Calculated properties

compound & space group & system & method & result \\
\hline
AuCdSb & No. 129 & - & LDA & crystal density 10.02 g/cm³; average nearest-neighbor distance 2.788 Å; unit-cell parameter a 5.066 Å; cell parameter along the c axis 5.567 Å; Cd-site bond length averaged over the 6 nearest neighbours 2.925 Å \\
MoLaRbO$_{5}$ & No. 129 & at 3 GPa & PBEsol & volume per atom 16.1 Å3/atom \\
LaNiSn & Pnma & - & PBE & computed E$_{CBM}$ − E$_{VBM}$ over the mesh k-points only (may exceed the true E$_{g}$, taken as 0 if below 0.1 eV) 0.00 eV \\
W2TeO9 & Cmmm & -2.4% uniaxial strain along [100] & PBE & strain energy 9.864 meV per atom; stress along the uniaxial loading direction (positive for tension) -8.764 GPa \\
Fe$_{2}$ScKO$_{4}$ & No. 123 & - & PBE & volume per atom 12.9 Å3/atom \\
Li$_{4}$Nb$_{3}$Ti & No. 229 & -3% biaxial strain in the (111) plane, other dimensions held & PBEsol & electronic DOS in a window of about ±0.2 eV centered on the Fermi energy 0.507 states/eV per atom; strain energy 18.39 meV per atom; average in-plane stress (σ$_{xx}$ + σ$_{yy}$)/2 (tensile > 0) -7.034 GPa \\
WTi3Si3Ge & Pm & +2.4% biaxial strain in the (001) plane & r2SCAN & computed bandgap 0.00 eV \\
AlScCu$_{2}$O$_{4}$ & No. 12 & - & PBEsol & computed bandgap 2.01 eV \\